At the HSE06 on r2SCAN geometries level, an O atom (bonded to 1 In, 1 Ga and 1 Zn; 2.72 Å from the defect) at an O vacancy holding two H (charge 0; as two H on metals; the missing O was bonded to 2 In, 1 Ga and 1 Zn; nearest metals In at 1.6 Å, Ga at 1.8 Å, Zn at 2.7 Å, In at 3.3 Å and Ga at 3.8 Å) in non-crystalline In–Ga–Zn oxide with [In]:[Ga]:[Zn] = 1:3:2 (remark: such values missed their lab check; a learned potential made the glass; the structure isn't a minimum in HSE06; includes a lasting rearrangement of the glass) shows a ¹⁷O quadrupolar coupling constant C_Q of 4.66 MHz.
At the ωB97M-V//ωB97X-D3(BJ) level, the gas-phase dissociative ionization e⁻ + NbMe → Nb⁺ + CH3 + 2 e⁻ (remark: not checked against measurements; an atom's spin-orbit lowering may be too small) shows a thermodynamic threshold energy at 0 K of 9.11 eV.
According to ωB97X-D3(BJ), gaseous MnOBr2⁻ (quintet, anion of: dibromooxomanganese) has a Mn–O distance of 1.773 Å, a central atom–ligand distance d(Mn–Br) of 2.437 Å, a ∠Br–Mn–Br of 113 deg, a smallest Br–Mn–O bond angle of 123 deg and a largest Br–Mn–O bond angle of 124 deg.
At the optB88-vdW//rev-vdW-DF2 level, the reaction C2H5* + O* → CH3CH* + OH* on Cu(111) (remark: not checked against measurements) shows a ΔE of reaction with adsorbates at infinite separation of 0.13 eV.